Calculated properties

## CsTl₂PbCl₅ (Immm, no. 71)
r2SCAN+rVV10 results
atomic volume: 35.4 Å³/atom

## Pt8GaAl2 (Immm)
DFT-r2SCAN results
number of 3p electrons per aluminum atom in filled states: 2.2
band center ε_3p − E_F of occupied Al states: -4.58 eV

## Cs₂ZnTeS (P2₁/m, no. 11)
r2SCAN+rVV10 results
b-axis hole effective mass: 0.34 m_0
m*_h,∥c: 3.6 m_0

## Ta₃Fe₈Al (P3m1, no. 156)
DFT-r2SCAN results
atomic volume: 13.2 Å³/atom